First-principles data

hexagonal Ni9 P5 Sr1 in P6_3/mmc, hexagonal by r²SCAN => ρλ along the worst axis 34.3 ×10⁻¹⁶ Ω m²
tetragonal Ag4 Ba2 Sn1 Zn3 in P-4m2, tetragonal by r²SCAN => ρλ along the worst axis 40.4 ×10⁻¹⁶ Ω m²